Simulation summary

Calculations on the first transition state in the aqueous cleavage of the Si-N bond of Si(NH2)2(OH)-N(SiH3)2 (a cluster model of silicon nitride) by HF (3 further explicit waters, etchant at 1 mol/L, associative path; at this point: Si-F forms) with B3LYP-D4/C-PCM yield a Si–N distance to the leaving group of 1.712 angstrom, an absolute value of the imaginary frequency of 75 1/cm, a length of the forming Si–F bond of 2.666 angstrom and a ∠(incoming group···central atom–leaving group) of 82 deg.
With DD-PBE0 on HSE06 geometries, we obtain for C on N's site next to Ge on Si's site in β-Si3N4 (P63/m) (charge 0, spin 1/2, on the N site with 3 Si at a mean 1.73 Å, about Cs symmetry, nucleus: Si with 3 N at 1.73 Å and 1 C at 1.80 Å, 1.8 Å from the atom with the most spin, mean of 2 alike) (remark: the isotropic part lacks core polarization) a ²⁹Si isotropic hyperfine coupling constant of 37.5 MHz and an A_dip(²⁹Si) (A∥ = A_iso + 2A_dip) of -1.27 MHz.
With r2SCAN+rVV10, we obtain for monoclinic (P21/c) HfO2 with uncompensated vacancies on 3.12% of the O sites (clamped to the polar phase's (001) plane at -2% biaxial strain, in its own lowest orientation, Hf32O62 cell) (remark: not checked against measurements) a minimum pseudocubic lattice parameter of 4.915 angstrom, a length of the middle pseudocubic axis of 5.126 angstrom and a longest cell edge in the pseudocubic setting of 5.319 angstrom.
Calculations on an oxygen interstitial neighboring a titanium-for-hafnium substitution in HfO₂ (Pca2₁) (ground-state configuration in each charge state) with HSE (remark: not checked against measurements) yield a defect level E(0/-2) − E_v, hydrostatic strain with ΔV/V₀ = -1.5% of 2.455 eV, a defect level E(0/-2) − E_v, hydrostatic strain with ΔV/V₀ = +1.5% of 2.427 eV, a Fermi level above E_V at which the stable charge state changes between 0 and -2, with -2% biaxial strain in the (001) plane of 2.349 eV, a (0/-2) charge transition level above the VBM at -1% strain under uniaxial stress along [100] of 2.399 eV and a (0/-2) charge transition level above the VBM at +1% strain under uniaxial stress along [100] of 2.477 eV.
Calculations on MoF6 adsorbed on a full inhibitor layer of bis(dimethylamino)dimethylsilane (bound by SiMe2(NMe2)2 + H* → SiC4H12N* + C2H7N; 1.8 per nm²), less one molecule per cell, on amorphous Al2O3 with 7.2 OH per nm² (1.11 nm² cell) with r2SCAN+rVV10 (remark: one patch of a glass that a learned potential made; the slab has a lower form) yield a d_min(F_molecule–H_surface) of 2.00 angstrom, a d_min(Mo_molecule–O_surface) of 2.11 angstrom, a vertical distance of the precursor's Mo above the undisturbed layer's highest heavy atom of -1.6 angstrom and a Bader charge of the adsorbate of -0.36 e.
Calculations on the etch step (*Si)2(*SiH)SiF + HF(g) + HF(g) → (*Si)2SiF2 + *SiH2 + HF(g) (HF breaking the Si-Si dimer bond, with a second HF as the proton's relay) on Si(100)-(2×1), with one H on each dimer atom (1.18 nm² cell) with r2SCAN+rVV10 (remark: not checked against measurements; a better way to the gas may need less; other bonds change too; the product probably lies well above its usual form) yield an energy change on desorption of the gaseous product of 0.31 eV.
With r2SCAN + T-matrix and Boltzmann transport, we obtain for a phosphorus-for-boron substitution in c-BN (charge +2, defect conc. 1E20 cm-3, w/o free-carrier scattering) (remark: this method missed its lab check on dopants that give free carriers) an average inverse relaxation time for phonon-defect scattering at 3 THz (mass term only) of 0.062 ns⁻¹, an average inverse relaxation time for phonon-defect scattering at 4 THz (mass term only) of 0.21 ns⁻¹, an average inverse relaxation time for phonon-defect scattering at 6 THz (mass term only) of 1.4 ns⁻¹, an average inverse relaxation time for phonon-defect scattering at 8 THz (mass term only) of 6.9 ns⁻¹, an average inverse relaxation time for phonon-defect scattering at 12 THz (mass term only) of 110 ns⁻¹ and an average inverse relaxation time for phonon-defect scattering at 16 THz (mass term only) of 84 ns⁻¹.
Calculations on an In atom (bonded to 5 O at 2.06 to 2.22 Å) in a-InGaZnO₄ (defect-free quenched configuration #5) with r2SCAN with semicore states (remark: such values missed their lab check, which had only other elements; a learned potential made the glass; the sign means little, as η is near 1) yield a ¹¹⁵In nuclear quadrupole coupling constant (C_Q) of 239 MHz.